First-principles data

Task: estimate the r2SCAN meta-GGA result for Mn substituting for Ta in anosovite-type Ta3N5 (Wyckoff position 8f, coordinated by 6 N at 2.09 Å on average).
Answer: d_min(Mn–N), q = +1 1.62 Å, displacement of Mn from the lattice site in charge state +1 0.19 Å, d_min(Mn–N), q = -2 1.94 Å and displacement of Mn from the lattice site in charge state -2 0.17 Å

Task: estimate the r2SCAN meta-GGA result for Mn in an interstitial position in w-InN.
Answer: d_min(Mn–N), q = +3 1.93 Å and d_min(Mn–N), q = +2 2.06 Å